rhombohedral RbYSTe in R3m was studied in r2SCAN meta-GGA, where its me* equals 0.55 m_0. orthorhombic FrNa4Br5 in Immm was studied in mBEEF, where its me* equals 0.38 m_0.